| crystal | symmetry | method | conduction-band effective mass [mₑ] |
|---|---|---|---|
| Mg4SiGe3N8 | P1 | DFT (LDA) | 0.29 |